- Ba5SnS6 (C2/m), neutral interstitial Ba, 36-atom cell, chemical potentials of the pure elements: DFT (r2SCAN) defect formation enthalpy ΔHf -0.58 eV